First-principles data

Al2In2NP3 in Pmm2, No. 25, uniaxially strained by +3% along [010], zero transverse strain
functional: PET-OMAD-S (machine-learned potential)
remark: without LO-TO splitting
highest zone-center phonon frequency: 596 cm⁻¹

LuSr2AsO6 in C2/m, No. 12
functional: DFT-PBEsol
remark: doubtful
mean electron effective mass: 0.40 electron masses